Computed values

crystal & case & theory & remark & mixing energy relative to isostructural InGaS2 and InAlS2 sheets [meV per atom] \\
\hline
In3Al2GaS6 & sheet & DFT (PBEsol) & doubtful: the cell and its end members may not have kept one structure & -3.141 \\